A Ru substitutional on Mg (RuMg) in magnesium aluminate spinel was studied in DD-RSH-CAM, where its nearest-neighbour distance dNN of Ru (neighbour: O), charge +1 equals 2.00 angstrom, its Ru off-site displacement, q = +1 equals 0.00 angstrom, its nearest-neighbour distance dNN of Ru (neighbour: O), charge 0 equals 2.07 angstrom, its Ru off-site displacement, q = 0 equals 0.00 angstrom, its nearest-neighbour distance dNN of Ru (neighbour: O), charge -1 equals 2.13 angstrom and its Ru off-site displacement, q = -1 equals 0.00 angstrom.